Task: estimate the result of a mean-field microkinetic model on optB88-vdW//rev-vdW-DF2 (worse than guessing on published processes) for thermal ALD of Ti5Si3 on Si/Ti-terminated Ti5Si3(0001) from Ti(N(CH3)2)4, then SiH3N(CH3)2 (doses: 10 Pa for 2 s then 100 Pa for 10 s, with 5 s purges) (remark: this model missed its lab check; the model has no sink for the precursor's carbon, so any that stays limits growth; no growth of Ti5Si3, with solid SiC favoured; that may be false, as this functional puts deposition too far uphill).
Answer: net Si growth per cycle (300 °C) 0.00 atoms/nm² and net Ti growth per cycle (300 °C) 0.00 atoms/nm²